Calculations on interstitial-type H defect near the interface of a monoclinic HfO₂(001) layer on non-crystalline SiO₂ (at a depth of 5.6 Å from interface 2 in m-HfO₂, coordination 1 O at q = +1, 3 Hf at q = -1) with r2SCAN (remark: one site in one model; a metastable level in HSE06; the H stays a proton, with its electrons on the stack's own atoms; the same calculation in HSE06 missed its lab check) yield a Fermi level above the monoclinic HfO₂ VBM at which charge states +1 and 0 have equal formation energy of 4.50 eV.